Calculated properties

bond scission in Al(CH3)3* to give Al(CH3)2* and CH3* on Al-terminated Al3Ta(110) with a pre-existing Ta adlayer of 17.9 atoms per nm² (1.4 nm² cell) was studied in rev-vdW-DF2 (remark: this method missed its lab check on clean surfaces' barriers; no saddle, as the path falls straight to the products), where its proposed-path peak energy vs. separately adsorbed products equals 1.09 eV and its apparent activation energy along the proposed path, relative to the reactant in the gas phase equals -2.86 eV.
Within r²SCAN+rVV10//rev-vdW-DF2, SiH2Cl2* → SiH2Cl* + Cl* over Si-terminated TaSi2(10-12) in the presence of 7.9 CH3 per nm² (1.53 nm² cell) (remark: the same calculation in rev-vdW-DF2 missed its lab check on clean surfaces' barriers; the surface itself rearranges; the layer has a lower arrangement that the search missed; the layer rearranges into a higher form than its reference, and a lower one may exist; the barrier may be far too high, as the top wasn't joined to the reactant; no saddle, as the path falls straight to the products; further bonds break past the saddle) is found to have a proposed-path peak energy vs. separately adsorbed products of 3.18 eV.
SiH2I2* → SiH2I* + I* on Si-terminated CoSi2(111) with 4.0 Cp nm⁻² preadsorbed (1.49 nm² cell) was studied in optB88-vdW//rev-vdW-DF2 (remark: the same calculation in rev-vdW-DF2 missed its lab check on clean surfaces' barriers; the layer rearranges into a higher form than its reference, and a lower one may exist; the layer has a lower arrangement that the search missed; a lower path may have been missed; no saddle, and the path may rise further), where its proposed-path peak energy vs. separately adsorbed products equals 1.58 eV.
Within rev-vdW-DF2, the elementary step Ni(CH2CHCH2)(ads) → Ni(CH2CCH2)(ads) + H(ads) on SiCl-precovered (8.6 nm⁻²) δ-Ni2Si(100) with Ni termination, indexed in the b < a < c setting (1.05 nm² cell) (remark: this method missed its lab check on clean surfaces' barriers; an adsorbed state may be short-lived; the layer has a lower arrangement that the search missed; counts from the reactant's rearranged layer; the top may be too high, as its layer is in a higher form than the reactant's; a lower path may have been missed; no saddle, and the path may rise further) is found to have a proposed-path peak energy vs. separately adsorbed products of 1.38 eV.
Within r²SCAN+rVV10//rev-vdW-DF2, SiH2Cl2* dissociation into SiHCl2* and H* on Si-terminated NbSi2(10-12) with 5.2 preadsorbed I atoms per nm² (1.53 nm² cell) (remark: the same calculation in rev-vdW-DF2 missed its lab check on clean surfaces' barriers; the layer rearranges into a higher form than its reference, and a lower one may exist; the barrier may be far too high, as the top wasn't joined to the reactant; no saddle, as the path falls straight to the products) is found to have a proposed-path peak energy vs. separately adsorbed products of 0.74 eV.
the splitting of surface-bound H2O2 into 2 surface-bound OH fragments on molybdenum(110) with a pre-existing oxygen coverage of 10.7 atoms per nm² (1.12 nm² cell) was studied in rev-vdW-DF2 (remark: this method missed its lab check on clean surfaces' barriers; the layer has a lower arrangement that the search missed; no saddle, as the path falls straight to the products; the top lies below the separated reactants or products), where its proposed-path peak energy vs. separately adsorbed products equals 5.13 eV.
the reaction Al(CH3)3* → Al(CH3)2* + CH3* on Al/Co-terminated CoAl(110) precovered with 3.3 PF3 per nm² (0.91 nm² cell) was studied in optB88-vdW//rev-vdW-DF2 (remark: the same calculation in rev-vdW-DF2 missed its lab check on clean surfaces' barriers; an adsorbed state may be short-lived; no saddle, as the path falls straight to the products; DFT didn't follow the whole path), where its proposed-path peak energy vs. separately adsorbed products equals 1.13 eV.